InGaZnO4 (IGZO) (R3m), under biaxial strain of +2% in the (0001) plane by PET-OMat-S (machine-learned potential) -> Tr(κL)/3 at 300 K 11.16 W/m·K, κL (⊥ c, 300 K) 12.69 W/m·K, lattice thermal conductivity in the c direction at 300 K 8.112 W/m·K, directionally averaged lattice thermal conductivity at 300 K without isotope scattering 11.32 W/m·K